DFT results

* scandium aluminum nitride ScAl₇N₈ (Cm, monoclinic), Wᵢ, ordered alloy: r2SCAN meta-GGA Bader charge of the W atom (defect charge -1) 0.06 e, Bader charge of the W atom (defect charge -2) -0.37 e